{"compound": "β-Si3N4 (0001) surface without adsorbates", "system": "surface N atom (bonded to 3 Si, and to Si of the adsorbate; 1.5 Å below the adsorbate-free surface's top heavy atom) beside reacted Si2Cl6 (split into Cl4Si2 (on N and Si) and 2 × Cl (on Si)), surface concentration Γ = 0.67 nm⁻²", "method": "PBEsol ΔSCF on r2SCAN+rVV10 geometries", "remark": "its lab check passed, but had no case like this; the surface is metastable, as it has a lower form; other products may be lower", "core-level N 1s binding energy (from the vacuum level of the adsorbate-free surface, calibrated to one measured line) [eV]": 404.02, "core-level N 1s binding-energy shift (relative to the substrate's own line) [eV]": 1.21}
{"compound": "(NH2 + H)/GaN(10-10) (one Ga-NH2 bond per top Ga, one N-H bond per top N)", "system": "surface N atom (bonded to 2 H and Ga, and to Mo of the adsorbate; 0.1 Å above the adsorbate-free surface's top heavy atom) beside intact adsorbed MoO2Cl2, surface concentration Γ = 1.01 nm⁻²", "method": "HSE06 ΔSCF on r2SCAN+rVV10 geometries", "remark": "its lab check passed, but had no case like this", "core-level N 1s binding energy (from the vacuum level of the adsorbate-free surface, calibrated to one measured line) [eV]": 402.39, "core-level N 1s binding-energy shift (relative to the substrate's own line) [eV]": 1.21}
{"compound": "clean m-HfO2(001)", "system": "N atom (bonded to 3 H, and to Hf of the surface; donating an H bond to O) of intact adsorbed NH3, surface concentration Γ = 0.95 nm⁻²", "method": "HSE06 ΔSCF on r2SCAN+rVV10 geometries", "remark": "its lab check passed, but had no case like this; the surface is metastable, as it has a lower form", "core-level N 1s binding energy (from the vacuum level of the adsorbate-free surface, calibrated to one measured line) [eV]": 406.07}